Simulation summary

monoclinic ZrO2 (space group P21/c), Ga on Zr's site next to a vacancy of O, charge 0, spin 1/2, on the O site with 3 Zr at a mean 2.09 Å, about C1 symmetry, nucleus: Zr with 6 O at 2.04 to 2.28 Å, 3.48 Å from the atom with the most spin; DD-PBE0 on HSE06 geometries (remark: not checked against measurements; this charge is never the stable one); e²qQ/h (⁹¹Zr): -52.2 MHz